Computed values

Al(CH3)F2(ads) on Pt(111) was studied in r2SCAN+rVV10//rev-vdW-DF2 (remark: the same calculation in rev-vdW-DF2 missed its lab check on binding energies; a bond is so stretched that an adsorbate may be little more than its pieces), where its harmonic free energy of adsorption at 10 Pa (200 °C) equals -0.89 eV, its harmonic free energy of adsorption at 10 Pa (300 °C) equals -0.63 eV and its harmonic free energy of adsorption at 10 Pa (400 °C) equals -0.38 eV.

Within r2SCAN+rVV10//rev-vdW-DF2, Al(CH3CH(CH2)CH3)2(iPr-amd) adsorbed on Al-terminated Ni2Al3(10-11) (iPr-amd: N,N'-diisopropylacetamidinate) (remark: the same calculation in rev-vdW-DF2 missed its lab check on binding energies; some starts fell apart, so it may be short-lived) is found to have a harmonic free energy of adsorption at 10 Pa (200 °C) of -0.01 eV, a harmonic free energy of adsorption at 10 Pa (300 °C) of 0.36 eV and a harmonic free energy of adsorption at 10 Pa (400 °C) of 0.72 eV.